First-principles data

compound  space group  functional  remark  result
Rh3Pb2Se2  R-3m  anisotropic Eliashberg theory in PBEsol  -  superconducting critical temperature Tc (anisotropic Migdal–Eliashberg) 0.6 K
NaTiF5  Immm  PBEsol  -  static relative permittivity 12.2
KNa2(BF4)F2  I-4m2  r²SCAN+rVV10  -  calculated bandgap 6.37 eV
La4AuO4I3  Amm2  rev-vdW-DF2  -  magnetization M 0.00 μ_B/atom
Sr3O(O2)2  C2/m  r2SCAN  -  ρ 4.73 g cm⁻³; energy above the convex hull of competing phases 29 meV/atom
Na2LiGa3Te6  Fdd2  r2SCAN  -  electronic part of the relative permittivity at the r²SCAN level 6.27
InOI  Pmmn  vdW-DF3-opt2  -  magnetization M 0.00 μ_B/atom
Sn3O4  Pccn  r²SCAN with independent particles and HSE06's gap, where absorption reaches 1 per μm  0.63 eV above the gap  optical absorption edge taken at α = 1 μm⁻¹ 3.36 eV